Relaxed structures from a DFT study of the reaction Ru(dmbd)(CO)3* → Ru(CO)3* + dmbd* on Al-terminated RuAl(100) precovered with 22.3 Ru per nm²

They can include metastable forms and reference structures, such as a clean host or a free molecule. Learned potentials proposed many of the starting structures, and made any amorphous part.

A slab (Al72Ru90, net moment 5.8 μB), relaxed in rev-vdW-DF2 with the first 72 atoms held:
162
Lattice="12.6974 0 0 0 12.6974 0 0 0 30" pbc="T T F"
Al 0 0 6
Al 4.233 0 6
Al 8.465 0 6
Al 2.116 2.116 6
Al 6.349 2.116 6
Al 10.581 2.116 6
Al 0 4.233 6
Al 4.233 4.233 6
Al 8.465 4.233 6
Al 2.116 6.349 6
Al 6.349 6.349 6
Al 10.581 6.349 6
Al 0 8.465 6
Al 4.233 8.465 6
Al 8.465 8.465 6
Al 2.116 10.581 6
Al 6.349 10.581 6
Al 10.581 10.581 6
Ru 2.116 0 7.496
Ru 6.349 0 7.496
Ru 10.581 0 7.496
Ru 0 2.116 7.496
Ru 4.233 2.116 7.496
Ru 8.465 2.116 7.496
Ru 2.116 4.233 7.496
Ru 6.349 4.233 7.496
Ru 10.581 4.233 7.496
Ru 0 6.349 7.496
Ru 4.233 6.349 7.496
Ru 8.465 6.349 7.496
Ru 2.116 8.465 7.496
Ru 6.349 8.465 7.496
Ru 10.581 8.465 7.496
Ru 0 10.581 7.496
Ru 4.233 10.581 7.496
Ru 8.465 10.581 7.496
Al 0 0 8.993
Al 4.233 0 8.993
Al 8.465 0 8.993
Al 2.116 2.116 8.993
Al 6.349 2.116 8.993
Al 10.581 2.116 8.993
Al 0 4.233 8.993
Al 4.233 4.233 8.993
Al 8.465 4.233 8.993
Al 2.116 6.349 8.993
Al 6.349 6.349 8.993
Al 10.581 6.349 8.993
Al 0 8.465 8.993
Al 4.233 8.465 8.993
Al 8.465 8.465 8.993
Al 2.116 10.581 8.993
Al 6.349 10.581 8.993
Al 10.581 10.581 8.993
Ru 2.116 0 10.489
Ru 6.349 0 10.489
Ru 10.581 0 10.489
Ru 0 2.116 10.489
Ru 4.233 2.116 10.489
Ru 8.465 2.116 10.489
Ru 2.116 4.233 10.489
Ru 6.349 4.233 10.489
Ru 10.581 4.233 10.489
Ru 0 6.349 10.489
Ru 4.233 6.349 10.489
Ru 8.465 6.349 10.489
Ru 2.116 8.465 10.489
Ru 6.349 8.465 10.489
Ru 10.581 8.465 10.489
Ru 0 10.581 10.489
Ru 4.233 10.581 10.489
Ru 8.465 10.581 10.489
Al 2.108 2.089 11.95
Al 10.589 2.09 11.949
Al 6.349 2.162 11.937
Al 0 4.187 11.937
Al 4.241 4.259 11.949
Al 8.457 4.26 11.949
Al 2.14 6.351 11.954
Al 6.349 6.393 11.98
Al 10.557 6.351 11.953
Al 0 8.467 11.967
Al 4.246 8.47 11.984
Al 8.451 8.47 11.984
Al 2.103 10.576 11.984
Al 6.349 10.579 11.967
Al 10.595 10.576 11.984
Al 0 12.653 11.98
Al 4.209 12.694 11.954
Al 8.489 12.695 11.954
Ru 6.349 0.068 13.403
Ru 4.225 2.15 13.438
Ru 8.472 2.151 13.439
Ru 2.124 4.198 13.438
Ru 10.573 4.199 13.439
Ru 0 6.281 13.402
Ru 0 2.04 13.483
Ru 6.349 4.309 13.482
Ru 4.25 6.375 13.525
Ru 8.447 6.376 13.525
Ru 2.134 8.457 13.506
Ru 10.564 8.457 13.505
Ru 4.216 10.588 13.506
Ru 8.482 10.589 13.506
Ru 2.099 12.67 13.525
Ru 10.599 12.671 13.525
Ru 6.349 8.515 13.578
Ru 0.001 10.531 13.579
Al 4.253 0.075 14.814
Al 8.444 0.075 14.813
Al 6.348 2.217 14.809
Al 0 4.133 14.809
Al 2.095 6.274 14.813
Al 10.602 6.274 14.813
Al 0 8.29 14.808
Al 6.349 10.755 14.809
Al 2.115 2.1 14.875
Al 10.582 2.101 14.875
Al 4.234 4.248 14.875
Al 8.463 4.25 14.875
Al 6.349 6.434 14.993
Al 4.205 8.492 14.978
Al 8.494 8.492 14.978
Al 2.146 10.553 14.978
Al 10.553 10.554 14.977
Al 0 12.611 14.994
Ru 6.349 0.25 16.457
Ru 4.263 2.19 16.49
Ru 8.433 2.191 16.489
Ru 2.084 4.159 16.489
Ru 10.613 4.16 16.489
Ru 0 6.099 16.457
Ru 2.326 0.139 16.619
Ru 10.369 0.141 16.617
Ru 12.696 2.093 16.589
Ru 6.347 4.256 16.59
Ru 4.021 6.208 16.618
Ru 8.676 6.211 16.618
Ru 1.93 8.108 16.595
Ru 10.769 8.11 16.594
Ru 6.35 8.984 16.57
Ru 0.003 10.062 16.567
Ru 4.421 10.937 16.596
Ru 8.278 10.938 16.595
Ru 6.348 6.639 17.529
Ru 12.695 12.408 17.528
Ru 4.158 8.585 17.572
Ru 8.542 8.588 17.573
Ru 2.193 10.458 17.572
Ru 10.509 10.462 17.57
Ru 4.422 0.283 18.142
Ru 8.276 0.285 18.142
Ru 2.207 2.19 18.054
Ru 6.349 2.227 18.068
Ru 10.485 2.192 18.054
Ru -0.001 4.123 18.067
Ru 4.138 4.159 18.056
Ru 8.559 4.159 18.054
Ru 1.927 6.065 18.142
Ru 10.77 6.067 18.141
Ru 0 7.935 18.201
Ru 6.351 11.114 18.203
